{"formula": "NaIn2I3", "sg": "Immm", "case": "-1.5% equibiaxial strain in (010)", "xc": "DFT (LDA)", "static permittivity": 16.4}
{"formula": "Nb5WC3", "sg": "P3m1", "xc": "DFT-r2SCAN", "resistivity at 300 K [μΩ cm]": 21.8}